Q: What does r2SCAN+rVV10 give for Cs3InSb2 (Ibam)?
A: The electron density of states mass is 0.21 m_e, the effective density of conduction states at 300 K is 2.4e+18 per cm³, the distance to the next conduction band is 0.47 eV, the hole mass is 1.7 m_e, the hole density of states mass is 2.6 m_e and the effective density of valence states at 300 K is 1.1e+20 per cm³.